Calculated properties

Q: What does PBEsol give for non-polar orthorhombic (Pbcn) HfO2 with uncompensated vacancies on 1.56% of the O sites (Hf<sub>32</sub>O<sub>63</sub> supercell, zero stress) (remark: not checked against measurements)?
A: The energy relative to the polar Pca21 phase is 80.5 meV per formula unit.

Q: What does HSE06 on r2SCAN+rVV10 geometries give for dysprosium-doped tetragonal Hf<sub>0.5</sub>Zr<sub>0.5</sub>O<sub>2</sub> (space group P42/nmc) with Dy on 12.5% of its cation sites and compensating vacancies on 3.12% of its O sites (stress-free, Hf<sub>14</sub>Zr<sub>14</sub>Dy<sub>4</sub>O<sub>62</sub> SQS supercell, one configuration) (remark: the same calculation in r2SCAN+rVV10 missed its lab check; the tetragonal cell is distorted, and is tetragonal only on average; nearer to cubic than to tetragonal)?
A: The energy relative to the polar Pca21 phase is -17.9 meV per formula unit.